Computed values

[r²SCAN+rVV10] amorphous phase of GeSe₂, one N2 molecule, at one cell's bottleneck, centred 2.51 Å from the nearest atom of the undisturbed glass, closest contact N to Se 2.97 Å, at the transition state (remark: a learned potential made the glass): Bader charge of the molecule = -0.07 e, bond length in the molecule = 1.114 Å, largest displacement of an atom of the glass = 0.82 Å, strain energy of the glass = 0.42 eV
[r²SCAN+rVV10] amorphous phase of GeS₂, one CO2 molecule, at one cell's bottleneck, centred 1.87 Å from the nearest atom of the undisturbed glass, closest contact O to S 2.87 Å, at the transition state (remark: a learned potential made the glass): Bader charge of the molecule = -0.09 e, longest bond length in the molecule = 1.171 Å, largest displacement of an atom of the glass = 1.10 Å, strain energy of the glass = 0.55 eV